First-principles data

## Cu2Al2Te3Se (C2)
GGA-PBEsol results
transverse speed of sound in a polycrystal: 2.241 km/s
elastic Debye temperature: 254.1 K

## Ge4S6SeTe (R3m, No. 160)
rev-vdW-DF2 results
remark: doubtful: it includes the strain energy of another functional's geometry
energy of formation: -0.2 eV/atom

## MgCuAgSiSe4 (I-4, No. 82)
HISS results
calculated band gap: 2.4 eV

## PtPd (I41/amd)
PET-MAD-S 1.6 (machine-learned potential) results
energy of formation: 0.0 eV/atom